Simulation summary

| compound | system | method | remark | result |
|---|---|---|---|---|
| α-germanium | bismuth–sulfur defect pair (Bi_{Ge}–S_{Ge}), at the measured lattice, charge -1, atom: Bi with 4 Ge at 2.71 to 3.17 Å and 1 S at 3.19 Å, part of the defect | HSE06 ΔSCF on r2SCAN geometries | such values missed their lab check, which had only other elements; one k-point can split like atoms by about 0.3 eV; the frozen core may make Bi's shifts too large | Bi 4f XPS chemical shift vs. Bi on the Ge site (q = +1) -0.97 eV |
| hexagonal lanthanum oxide | substitutional bismuth impurity at the lanthanum site (Bi_{La}), charge -2, atom: Bi with 4 O at 2.34 to 2.48 Å, part of the defect | PBEsol ΔSCF on r2SCAN geometries | such values missed their lab check, which had only other elements; metastable, as the same atoms form a lower defect; the frozen core may make Bi's shifts too large | Bi 4f XPS chemical shift vs. Bi on the La site (q = 0) -1.51 eV |